First-principles data

1. Ni17PtSi6 (space group C2): r²SCAN+SOC electronic density of states near the Fermi level (within about 0.4 eV) 0.752 states/eV per atom
2. Ba2SrIrO6 (space group C2/m): PBEsol electronic density of states near the Fermi level (within about 0.4 eV) 0.363 states/eV per atom, spin polarisation near the Fermi level 47.09 %, highest spin moment of any atom 1.457 μB
3. NbSc2Si2 (space group P4/mbm), Zr dopant on a Sc site, 1 out of 12: r²SCAN a-axis lattice constant 6.892 angstrom, c-axis lattice parameter 3.775 angstrom, average bond length at the dopant site (6 nearest neighbors) 2.795 angstrom, ΔV_atom/V_atom -0.099 %
4. BaO6Sr5 (space group C2/m), (010) slab, 11.0 Å thick film: PBEsol E_vac − E_VBM 3.13 eV
5. Ga2SeS (space group R3m), sheet, 2 layers: vdW-DF-C09 (remark: doubtful) electron affinity 3.67 eV
6. KMnF4 (space group P21/c), (010) surface, 3.8 Å film: PBEsol highest spin moment of any atom 3.222 μB
7. Ca3Ni7Si2 (space group R-3m): PBEsol (remark: without LO-TO splitting) highest optical phonon frequency at Γ 430 cm⁻¹
8. Cd2HgS3 (space group Cc), Ag dopant on a Hg site, 1 out of 6: r²SCAN a-axis lattice constant 7.219 angstrom, cell parameter along the b axis 12.44 angstrom, c-axis lattice parameter 7.228 angstrom, average bond length at the dopant site (4 nearest neighbors) 2.523 angstrom, ΔV_atom/V_atom -0.693 %
9. Mo2S8VZr (space group Imm2): rVV10 electronic density of states near the Fermi level (within about 0.4 eV) 0.255 states/eV per atom, spin polarisation near the Fermi level 45.08 %, highest spin moment of any atom 0.880 μB
10. Al8As4GaInSb6 (space group Pm): PBEsol reflectivity R(λ = 589 nm) 40.33 %, real refractive index (589 nm) 4.358, imaginary refractive index (589 nm) 0.711, real refractive index (193 nm) 0.871, imaginary refractive index (193 nm) 2.274
11. Bi2PdY6 (space group P-62m): SOGGA electronic density of states near the Fermi level (within about 0.2 eV) 1.502 states/eV per atom
12. BiLi2Te4Y (space group P2/m), neutral Te self-interstitial, relative to the pure elements, supercell of 32 atoms: mBEEF (remark: doubtful: it includes the strain energy of another functional's geometry) defect formation energy 1.32 eV